We ran r2SCAN on an O atom (neighbours Ga at 1.84 Å (which has 4 O), In at 2.17 Å (6 O), In at 2.22 Å (6 O), In at 2.59 Å (6 O); 3.96 Å from the defect) at an O vacancy holding one H (charge +1; as H on metal; the missing O was bonded to 2 Ga and 1 Zn; nearest metals Zn at 2.2 Å, Ga at 2.2 Å, Ga at 2.4 Å, Zn at 2.8 Å and Ga at 3.2 Å) in glassy InGaZnO4 (remark: not checked against measurements; a learned potential made the glass; without the cell's charged background, about 0.2 eV higher per unit of positive charge; with the core hole its sign may differ) and found that its initial-state O 1s binding-energy shift (relative to its element's mean in the defect-free film) is -0.03 eV and its initial-state O 1s binding-energy shift (relative to the same atom without the defect) is 0.44 eV.